1. Mg₄Ge₃Se₅Te₂ (R3m, rhombohedral), -2% (0001) biaxial strain: HSE theoretical smallest direct gap 1.500 eV, energy relative to the unstrained cell 7.071 meV/atom, mean in-plane stress, positive in tension -2.530 GPa
2. MgCd₂SeTe₂ (Immm, orthorhombic): SevenNet-0 (machine-learned potential) shear modulus (Hill average) 16.80 GPa, Young's modulus (Hill average) 45.36 GPa, Poisson's ratio (Hill average) 0.350, longitudinal speed of sound in a polycrystal 3.461 km/s, transverse speed of sound in a polycrystal 1.663 km/s, elastic Debye temperature 186.6 K
3. Pd₄Ni₅ intermetallic (I4/m, tetragonal): GGA-PBEsol density of states within about 0.2 eV of the Fermi level 1.464 states/eV per atom, spin polarisation near the Fermi level -74.77 %, largest spin moment on one atom 0.790 μB
4. ZrPt₂Ga intermetallic (P4₂/mmc, tetragonal): r²SCAN formation energy -0.8 eV per atom